Simulation summary

With DFT (r2SCAN), we obtain for ordered Ga0.2Al0.8P in No. 82 a ΔEf of -0.7 eV per atom.

With MS1, we obtain for BaCaMg in No. 107 a volume of 43 Å^3/atom.